crystal; space group; system; functional; remark; result
AuNi₂; P3̄m1; in the Rh₂Au lattice; AM05; -; "DOS near E_F (about ±0.2 eV) 1.766 states/eV per atom; mean magnitude of the group velocity on the Fermi surface 2.007 10⁵ m/s; spin polarization P close to the Fermi level -78.84 %; maximum site-projected spin moment 0.766 Bohr magnetons"
In₅Sb₃As₂; C2; -; PET-OMat-S (machine-learned potential); -; "G_Hill 20.74 GPa; VRH-averaged elastic modulus E 53.37 GPa; Voigt-Reuss-Hill Poisson ratio ν_VRH 0.286; estimated Vickers hardness (empirical correlation) 3.132 GPa; polycrystalline longitudinal elastic wave velocity v_l 3.589 km s⁻¹; aggregate shear-wave velocity V_S 1.963 km s⁻¹"
Zr₂BC; Cmcm; in the Zr₂BN lattice; DFT-PBEsol; -; "DOS near E_F (about ±0.2 eV) 0.365 states/eV per atom; G_Hill 153.4 GPa; VRH-averaged elastic modulus E 380.6 GPa; Voigt-Reuss-Hill Poisson ratio ν_VRH 0.241; polycrystalline longitudinal elastic wave velocity v_l 8.146 km s⁻¹; aggregate shear-wave velocity V_S 4.761 km s⁻¹"
Li6PO5Br; F-43m; -; RPA@r2SCAN; doubtful: it includes the strain energy of another functional's geometry; formation energy per atom -2.37 eV atom⁻¹
Zn₃HgS₃Se; P3m1; -; Stillinger-Weber (force field); -; "G_Hill 25.23 GPa; VRH-averaged elastic modulus E 68.36 GPa; elastic stiffness c11 108.7 GPa; elastic stiffness c12 59.76 GPa; elastic stiffness c13 61.17 GPa; elastic stiffness c33 126.0 GPa"
Y6IrO12; R-3; +1.5% uniaxial strain along [0001]; DFT-r2SCAN; -; "a 9.724 angstrom; c-axis lattice parameter 9.471 angstrom; mass per unit volume 5.894 g/cm^3; ⟨d_NN⟩ 2.102 angstrom; minimum first-shell distance around O 1.959 angstrom; maximum first-shell bond length around oxygen 2.302 angstrom"
SrBaTe₂O₈; P3̄m1; -; DFT-PBEsol; -; lowest ω_opt(Γ) (< 0 if imaginary) -64.47 cm-1
MnTl₂GeTe₄; I4̄2m; -; DFT-HSE06; -; θ_D from elastic constants 132.8 K